Crystal; Symmetry; Case; expt.; Functional; Remark; Result
monoclinic HfO2; P21/c; interstitial Ti, net spin 0 μB at charge +4 and 1 μB at charge +3; -; DD-r²SCAN; -; "transition level above valence band (+4/+3) 2.53 eV; transition level below conduction band (+4/+3) 4.05 eV"
B1 MgO; -; Na substituting for Mg, ground-state configuration in each charge state; -; HSE; not checked against measurements; "transition level above valence band (0/-1) 0.28 eV; pressure coefficient of the transition level's height above the valence band (0/-1) -1 meV/GPa; pressure coefficient of the transition level's depth below the conduction band (0/-1) 65 meV/GPa"
monoclinic ZnGaInO4; P2/m; vacancy on the In sublattice neighboring a H interstitial defect, no cation disorder, lowest-energy defect geometry at each charge; -; HSE; not checked against measurements; "transition level above valence band (-1/-2) 1.27 eV; pressure coefficient of the transition level's height above the valence band (-1/-2) -7 meV/GPa; pressure coefficient of the transition level's depth below the conduction band (-1/-2) 30 meV/GPa"
α-Si3N4; P31c; Au on Si's site, on the 6c site with 4 N neighbours at a mean 1.74 Å; -; G0W0@r²SCAN + r²SCAN relaxation energies; "spin-orbit coupling matters here, and is left out; less sure for a partly filled d or f shell; an unsure finite-size correction; the host's gap may be too narrow; not converged with the cell's size; not checked against measurements"; transition level above valence band (-2/-3) 3.78 eV
cubic InP; F-43m; Ta substituting for In; -; DD-RSH-CAM; "spin-orbit coupling matters here, and is left out; less sure for a partly filled d or f shell"; "transition level above valence band (+2/+1) 0.54 eV; transition level below conduction band (+2/+1) 0.91 eV; transition level above valence band (+1/0) 0.94 eV; transition level below conduction band (+1/0) 0.51 eV"
substitutional Y on the Mo site in freestanding 2H-MoTe2 monolayer; -; -; -; HSE; such values missed their lab check; "transition level above valence band (-1/-2) 1.37 eV; transition level below conduction band (-1/-2) 0.20 eV; transition level relative to the vacuum level (-1/-2) -3.85 eV"
substitutional Nb on the Mo site in freestanding 2H-MoSe2 monolayer; -; -; -; r²SCAN+rVV10; such values missed their lab check; "transition level above valence band (0/-1) 0.44 eV; transition level below conduction band (0/-1) 1.13 eV; transition level relative to the vacuum level (0/-1) -5.14 eV"
wurtzite AlN; P63mc; Ag interstitial defect; -; DD-RSH-CAM; "a lower state may be missing; less sure for a partly filled d or f shell; this method missed its lab check"; "transition level above valence band (+2/+1) 0.93 eV; transition level below conduction band (+2/+1) 5.47 eV"
alpha-Ge; -; substitutional La atom; -; r²SCAN with HSE06 band edges; "an unsure finite-size correction; not converged with the cell's size; spin-orbit coupling matters here, and is left out; less sure for a partly filled d or f shell; a charge may not be stable; this method missed its lab check"; "transition level above valence band (+1/0) 0.40 eV; transition level below conduction band (+1/0) 0.36 eV; transition level above valence band (0/-1) 0.41 eV; transition level below conduction band (0/-1) 0.35 eV"
alpha-quartz SiO2; -; Pd interstitial defect; -; G0W0@r²SCAN + r²SCAN relaxation energies; "a lower state may be missing; less sure for a partly filled d or f shell; the host's gap may be too narrow; not converged with the cell's size; not checked against measurements"; "transition level above valence band (+1/0) 5.59 eV; transition level above valence band (0/-1) 8.11 eV; transition level above valence band (-1/-2) 8.23 eV"
substitutional Mo on the W site next to S vacancy in freestanding 2H-WS2 monolayer; -; -; -; rev-vdW-DF2; such values missed their lab check; "transition level above valence band (0/-1) 1.61 eV; transition level below conduction band (0/-1) 0.25 eV; transition level relative to the vacuum level (0/-1) -4.32 eV"
tetragonal TiPbO3; P4mm; Bi substituting for Pb; -; HSE; "spin-orbit coupling matters here, and is left out; the host's gap is unsure; this method missed its lab check"; "transition level above valence band (+1/0) 2.76 eV; transition level below conduction band (+1/0) 0.39 eV"
Ru atom inserted into amorphous GeSe2; -; most stable site in each amorphous cell, cell-averaged; -; DD-PBE0 on r²SCAN geometries; "not checked against measurements; a learned potential made the glass; the guest binds to a flaw of the glass in some cells; charge or spin leaves the guest in some cells; inside a band"; transition level above valence band (+3/+2) -0.37 eV
rhombohedral LaAlO3; R-3c; interstitial Ti; -; HSE; "a lower state may be missing; the guest may have taken a host atom's site; less sure for a partly filled d or f shell; r2SCAN misplaces the host's 4f levels; the host's gap may be too narrow; this method missed its lab check"; "transition level above valence band (+4/+2) 3.16 eV; transition level below conduction band (+4/+2) 2.26 eV"
normal-density amorphous SiO2 prepared by bond switching with a single Al interstitial; -; most stable site in each amorphous cell, cell-averaged; -; r²SCAN; "not checked against measurements; the glass is a bond-switching model"; "transition level above valence band (+3/+1) 1.69 eV; transition level above valence band (+1/0) 3.88 eV"
Ti on an outer site of S in free-standing monolayer TiS3; -; -; -; dielectric-dependent range-separated hybrid r²SCAN; such values missed their lab check; "transition level above valence band (+2/+1) 0.20 eV; transition level below conduction band (+2/+1) 1.31 eV; transition level relative to the vacuum level (+2/+1) -5.83 eV; transition level above valence band (+1/0) 0.77 eV; transition level below conduction band (+1/0) 0.73 eV; transition level relative to the vacuum level (+1/0) -5.25 eV"
tetragonal GeSi3; P-4m2; La substituting for Si, at the 2g position of the ordered alloy, a site surrounded by 2 Si and 2 Ge atoms at 2.38 Å on average; -; r²SCAN with HSE06 band edges; "less sure for a partly filled d or f shell; a charge may not be stable; this method missed its lab check"; "transition level above valence band (+1/0) 0.38 eV; transition level below conduction band (+1/0) 0.55 eV; transition level above valence band (0/-1) 0.60 eV; transition level below conduction band (0/-1) 0.33 eV"
alpha-GaN; -; Mn substituting for Ga, ground-state configuration in each charge state; -; r²SCAN; not checked against measurements; "transition level above valence band (+1/0) 0.82 eV; pressure coefficient of the transition level's height above the valence band (+1/0) 8 meV/GPa; pressure coefficient of the transition level's depth below the conduction band (+1/0) 27 meV/GPa"
diamond (C); -; substitutional Ru atom, ground-state configuration in each charge state; -; HSE; -; "transition level above valence band (0/-1) 4.93 eV; pressure coefficient of the transition level's height above the valence band (0/-1) 4 meV/GPa; pressure coefficient of the transition level's depth below the conduction band (0/-1) 1 meV/GPa"
B-Nb2O5; -; Cl substituting for O, Wyckoff position 8f, coordinated by 2 Nb at 1.94 Å on average; -; DD-RSH-CAM; "a lower state may be missing; this method missed its lab check"; "transition level above valence band (+1/0) 4.07 eV; transition level below conduction band (+1/0) 0.89 eV; transition level above valence band (0/-1) 4.62 eV; transition level below conduction band (0/-1) 0.34 eV"
zinc-blende GaP; F-43m; interstitial Ni; -; r²SCAN with HSE06 band edges; "a lower state may be missing; less sure for a partly filled d or f shell"; "transition level above valence band (+1/0) 0.47 eV; transition level below conduction band (+1/0) 1.79 eV"
wurtzite InN; P63mc; Ni on In's site; -; r²SCAN with HSE06 band edges; "an unsure finite-size correction; less sure for a partly filled d or f shell; a charge may not be stable; this method missed its lab check"; "transition level above valence band (+3/0) 0.17 eV; transition level below conduction band (+3/0) 0.51 eV"
substitutional Ti on the Mo site in freestanding 2H-MoS2 monolayer; -; -; -; dielectric-dependent range-separated hybrid r²SCAN; such values missed their lab check; "transition level above valence band (+1/0) 0.27 eV; transition level below conduction band (+1/0) 2.48 eV; transition level relative to the vacuum level (+1/0) -6.38 eV; transition level above valence band (0/-1) 1.19 eV; transition level below conduction band (0/-1) 1.56 eV; transition level relative to the vacuum level (0/-1) -5.47 eV"
4H-SiC; P63mc; Ga on Si's site, on the 2b site with 4 C neighbours at a mean 1.89 Å; SiC (4H, P63mc): defect level above the valence band 267 meV, or 0.267 eV (single crystal, for Ga, acceptor, cubic and hexagonal sites alike, photoluminescence), defect level above the valence band 0.3 eV (for Ga, acceptor); r²SCAN with HSE06 band edges + a polaron self-interaction correction; "may be too deep; the host's gap may be too narrow; this method missed its lab check"; "transition level above valence band (0/-1) 0.37 eV; transition level below conduction band (0/-1) 2.77 eV"
rutile SnO2; P42/mnm; vacancy on the Sn sublattice neighboring a H interstitial defect, ground-state configuration in each charge state; -; r²SCAN; not checked against measurements; "transition level above valence band (-2/-3) 1.27 eV; pressure coefficient of the transition level's height above the valence band (-2/-3) 9 meV/GPa; pressure coefficient of the transition level's depth below the conduction band (-2/-3) 44 meV/GPa"
cubic BAs; -; Ta interstitial defect; -; HSE; "a lower state may be missing; spin-orbit coupling matters here, and is left out; less sure for a partly filled d or f shell; this method missed its lab check"; "transition level above valence band (+1/0) 1.00 eV; transition level below conduction band (+1/0) 0.83 eV; transition level above valence band (0/-1) 1.54 eV; transition level below conduction band (0/-1) 0.29 eV"
rhombohedral Sb2Te3; R-3m; Ge on Sb's site; -; HSE06 + a hydrogenic model with r²SCAN's band mass; "an unsure finite-size correction; spin-orbit coupling matters here, and is left out; this method missed its lab check"; "transition level above valence band (0/-1) 0.00 eV; transition level below conduction band (0/-1) 0.43 eV"
monoclinic ZrHfO4; P21; C substituting for Zr, chemically ordered alloy; -; r²SCAN with HSE06 band edges; the host's gap may be too narrow; "transition level above valence band (-2/-3) 4.77 eV; transition level below conduction band (-2/-3) 0.94 eV"
O_i defect in amorphous In-Ga-Zn oxide, cation ratio In:Ga:Zn = 2:1:1; -; at a site where it relaxes in charge state 0 to a peroxide ion, with O–In bonds of 2.25, 2.27 and 2.28 Å on one O and 2.15 and 2.59 Å on the other; -; r²SCAN; "a learned potential made the glass; not checked against measurements, and a related check on crystals missed; one site in one model"; transition level above valence band (0/-2) 0.29 eV
a vacancy of Zr in free-standing monolayer 1T-ZrSe2; -; -; -; HSE; "one charge is never the lowest in HSE06 (negative U); such values missed their lab check"; "transition level above valence band (0/-1) 1.22 eV; transition level below conduction band (0/-1) -0.01 eV; transition level relative to the vacuum level (0/-1) -4.96 eV; transition level above valence band (-1/-2) 0.74 eV; transition level below conduction band (-1/-2) 0.47 eV; transition level relative to the vacuum level (-1/-2) -5.44 eV"
Al_BV_N centre in freestanding single-layer hexagonal BN; -; -; -; r²SCAN+rVV10 + SOC; such values missed their lab check; "transition level above valence band (+1/0) 1.17 eV; transition level relative to the vacuum level (+1/0) -4.87 eV; transition level above valence band (0/-1) 3.85 eV; transition level relative to the vacuum level (0/-1) -2.19 eV"
monoclinic ZrO2; P21/c; N substituting for O, ground-state configuration in each charge state; -; DD-r²SCAN; not checked against measurements; "transition level above valence band (+4/+2) 1.75 eV; pressure coefficient of the transition level's height above the valence band (+4/+2) -18 meV/GPa; pressure coefficient of the transition level's depth below the conduction band (+4/+2) 19 meV/GPa"